Simulation summary

When a neutral vacant germanium site in ordered Ge₀.₂₅Si₀.₇₅ [P3m1] (under -1.5% of biaxial strain in the (0001) plane, 36-atom cell, Si-rich) is calculated with AM05 (remark: doubtful: it includes the strain energy of another functional's geometry), the formation energy E_f is 3.22 eV.
We ran optB88-vdW on a neutral Pd vacancy in orthorhombic PdSe2 [Pbca] (24-atom cell, Se-rich) (remark: doubtful: it includes the strain energy of another functional's geometry) and found that its formation energy E_f is 0.07 eV.
When a neutral copper interstitial defect in ordered ScTa₀.₅Nb₀.₅O₄ [P2] (24-atom cell, from the pure elements) is calculated with optB88-vdW (remark: doubtful: it includes the strain energy of another functional's geometry), the formation energy E_f is 3.85 eV.
We ran r²SCAN+D3(BJ)-ATM on a neutral lithium interstitial defect in NbP (niobium phosphide) [I4₁md] (36-atom cell, P-rich) and found that its formation energy E_f is 0.78 eV.
When a neutral vacant aluminum site (site 3 of 3) in TiAl₃O₆ [R3] (40-atom cell, from the pure elements) is calculated with DFT-PBEsol, the formation energy E_f is 0.65 eV.
When a neutral vacant gallium site in InGaAlAs₃ [Pmm2] (24-atom cell, from the pure elements) is calculated with DFT-PBEsol (remark: doubtful: it includes the strain energy of another functional's geometry), the formation energy E_f is 2.97 eV.
We ran PET-MAD-S 1.6 (machine-learned potential) on a neutral iridium-on-aluminum antisite defect in Ir₃Al [Pm-3m] (32-atom cell, Ir-rich) and found that its formation energy E_f is -0.47 eV.
When a neutral vacant zirconium site in ZrNbC₂ [R-3m] (28-atom cell, from the pure elements) is calculated with DFT (LDA) (remark: doubtful: it includes the strain energy of another functional's geometry), the formation energy E_f is 7.35 eV.
When a neutral Si vacancy (next to 4 C) in GeSi3C3Sn [P3m1] (32-atom cell, from the pure elements) is calculated with DFT (LDA) (remark: doubtful), the formation energy E_f is 4.48 eV.
We ran PET-OMat-S (machine-learned potential) on a neutral neon interstitial defect in Cd₃S₂Se [P3m1] (54-atom cell, from the pure elements) and found that its formation energy E_f is 1.18 eV.
We ran PET-OMat-S (machine-learned potential) on a neutral vacant selenium site (site 1 of 4) in NbMoSe₄ [P-3m1] (36-atom cell, from the pure elements) (remark: doubtful: it includes the strain energy of another functional's geometry) and found that its formation energy E_f is 2.31 eV.
When a neutral Sr-on-Cs antisite in CsSr2AsCl2 [P-6m2] (24-atom cell, from the pure elements) is calculated with revTPSS (remark: doubtful: it includes the strain energy of another functional's geometry), the formation energy E_f is 1.27 eV.
When a neutral vacant fluorine site in cubic perovskite potassium magnesium trifluoride (40-atom cell, from the pure elements) is calculated with SevenNet-l3i5 (machine-learned potential), the formation energy E_f is 5.68 eV.
We ran DFT-PBEsol on a neutral vacant zinc site (site 5 of 5) in MgZn₅O₆ [P3m1] (36-atom cell, from the pure elements) and found that its formation energy E_f is 5.60 eV.
We ran RPBE on a neutral C interstitial in LiMnAs [P4/nmm] (24-atom cell, from the pure elements) (remark: doubtful: it includes the strain energy of another functional's geometry) and found that its formation energy E_f is 2.16 eV.
We ran DFT-PBE on a neutral vacant nitrogen site (next to 3 Nb and 3 W) in Nb₂WCN₂ [P3m1] (24-atom cell, from the pure elements) and found that its formation energy E_f is 4.02 eV.
When a neutral hydrogen interstitial defect in HfGeSi₄N₈ [I-4] (28-atom cell, from the pure elements) is calculated with SevenNet-0+D3(BJ) (machine-learned potential), the formation energy E_f is 0.20 eV.
We ran DFT-PBE on a neutral tantalum-on-niobium antisite defect in TaNb₂C₃ [Immm] (30-atom cell, from the pure elements) and found that its formation energy E_f is -0.06 eV.
When a neutral Co vacancy in TiCoNi2Si2 [Pmc21] (24-atom cell, from the pure elements) is calculated with DFT-PBE (remark: doubtful: it includes the strain energy of another functional's geometry), the formation energy E_f is 1.33 eV.
We ran rSCAN on the neutral phosphorus self-interstitial in Li₄BaP₂ [I4₁/amd] (28-atom cell, from the pure elements) (remark: doubtful: it includes the strain energy of another functional's geometry) and found that its formation energy E_f is 0.91 eV.
We ran PET-OMat-S (machine-learned potential) on a neutral Ge interstitial in β-Ge3N4 [P63/m] (28-atom cell, Ge-rich) and found that its formation energy E_f is 4.30 eV.
We ran DFT-PBEsol on a neutral Se vacancy (site 2 of 3) in a sheet of Mo3SSe3Te2 (27-atom cell, from the pure elements) and found that its formation energy E_f is 2.84 eV.
We ran DFT-PBE on a neutral Co-on-Ir antisite in IrCo3Si4 [R3] (32-atom cell, from the pure elements) and found that its formation energy E_f is -0.07 eV.
We ran MACE-MPA-0 (machine-learned potential) on a neutral vacant oxygen site (next to 3 Cu and 1 Zn) in CuZnO₂ [P3m1] (36-atom cell, from the pure elements) and found that its formation energy E_f is 1.59 eV.